Simulation summary

* monoclinic Fe₃RuB₁₆ (P2/m, no. 10): r2SCAN density ρ 4.96 g/cm^3, energy above the convex hull of competing phases 62 meV atom⁻¹, cohesive energy (E_coh) 6.03 eV atom⁻¹, DOS at the Fermi level 0.25 per eV per atom
* tetragonal MnNiAl₄ (I4₁/amd, no. 141): r2SCAN density ρ 4.68 g/cm^3, energy above the convex hull of competing phases 106 meV atom⁻¹, cohesive energy (E_coh) 4.01 eV atom⁻¹, DOS at the Fermi level 0.33 per eV per atom
* monoclinic K₂CN₂ (potassium carbodiimide) (C2/m, no. 12): r2SCAN density ρ 2.20 g/cm^3, energy above the convex hull of competing phases -162 meV atom⁻¹, cohesive energy (E_coh) 4.38 eV atom⁻¹
* monoclinic CdZnInSbTe₂ (Cc, no. 9): r2SCAN+rVV10 density ρ 5.71 g/cm^3, energy above the convex hull of competing phases 34 meV atom⁻¹, cohesive energy (E_coh) 2.63 eV atom⁻¹
* monoclinic Ca₂CrHf₄V₂Si₃O₂₄ (C2, no. 5): r2SCAN density ρ 4.35 g/cm^3, energy above the convex hull of competing phases 76 meV atom⁻¹, cohesive energy (E_coh) 6.56 eV atom⁻¹
* Ac3ThBi4 (Cmmm): r2SCAN density ρ 9.31 g/cm^3, energy above the convex hull of competing phases 0 meV atom⁻¹, cohesive energy (E_coh) 4.36 eV atom⁻¹, DOS at the Fermi level 0.32 per eV per atom
* orthorhombic KInTe (Pnma, no. 62): r2SCAN density ρ 4.00 g/cm^3, energy above the convex hull of competing phases 116 meV atom⁻¹, cohesive energy (E_coh) 2.58 eV atom⁻¹
* SrRhAl4Ge2 (P4/mmm): r2SCAN density ρ 4.86 g/cm^3, energy above the convex hull of competing phases 16 meV atom⁻¹, cohesive energy (E_coh) 4.29 eV atom⁻¹, DOS at the Fermi level 0.17 per eV per atom
* orthorhombic ScW₂N₄ (Pnnm, no. 58): r2SCAN density ρ 9.80 g/cm^3, energy above the convex hull of competing phases -22 meV atom⁻¹, cohesive energy (E_coh) 6.63 eV atom⁻¹, DOS at the Fermi level 0.32 per eV per atom
* cubic Hg₂Ga₃ (I4̄3d, no. 220): r2SCAN density ρ 9.07 g/cm^3, energy above the convex hull of competing phases 184 meV atom⁻¹, cohesive energy (E_coh) 1.70 eV atom⁻¹, DOS at the Fermi level 0.39 per eV per atom
* MgAl3Si5 (P-43m): r2SCAN density ρ 2.15 g/cm^3, energy above the convex hull of competing phases 211 meV atom⁻¹, cohesive energy (E_coh) 3.80 eV atom⁻¹, DOS at the Fermi level 0.42 per eV per atom
* RhO2 (P42/mnm): r2SCAN density ρ 7.18 g/cm^3, energy above the convex hull of competing phases -211 meV atom⁻¹, cohesive energy (E_coh) 4.65 eV atom⁻¹, DOS at the Fermi level 0.43 per eV per atom [experimental value: density 7.2 g/cm³ (tetragonal, 298 K)]
* Hf3Al2Ge2 (Immm): PBEsol density ρ 9.80 g/cm^3, energy above the convex hull of competing phases 145 meV atom⁻¹, DOS at the Fermi level 0.32 per eV per atom
* monoclinic AgAuI₂ (Cc, no. 9): r2SCAN density ρ 6.53 g/cm^3, energy above the convex hull of competing phases 42 meV atom⁻¹, cohesive energy (E_coh) 2.38 eV atom⁻¹
* rhombohedral TiTa₅B₁₂ (R3̄m, no. 166): r2SCAN density ρ 11.08 g/cm^3, energy above the convex hull of competing phases 38 meV atom⁻¹, cohesive energy (E_coh) 7.37 eV atom⁻¹, DOS at the Fermi level 0.27 per eV per atom
* hexagonal KVMo₂Se₆ (P6̄2m, no. 189): r2SCAN density ρ 4.96 g/cm^3, energy above the convex hull of competing phases 11 meV atom⁻¹, cohesive energy (E_coh) 4.11 eV atom⁻¹